First-principles data

With r2SCAN with half a core hole, we obtain for an O atom (neighbours Ga at 1.92 Å (which has 5 O), In at 2.06 Å (6 O), In at 2.13 Å (6 O)) in amorphous indium-gallium oxide (2:1 In:Ga) (quenched, defect-free, sample ID 3, 1 eV broadening applied, energy calibrant: measured ZnO peak) (remark: not checked against measurements; a learned potential made the glass) a peak cross-section of the O K-edge absorption (1st of 2 peaks) of 0.85 Mb and a peak cross-section of the O K-edge absorption (2nd of 2 peaks) of 0.94 Mb.
With LAK with a full core hole on r2SCAN geometries, we obtain for the mean spectrum of 8 random O atoms in amorphous phase of In-Ga-Zn-O with 5:1:6 cation stoichiometry (quenched, defect-free, sample ID 5, 1 eV broadening applied, energy calibrant: measured ZnO peak) (remark: not checked against measurements; a learned potential made the glass) a peak cross-section of the O K-edge absorption (1st of 2 peaks) of 0.82 Mb and a peak cross-section of the O K-edge absorption (2nd of 2 peaks) of 0.74 Mb.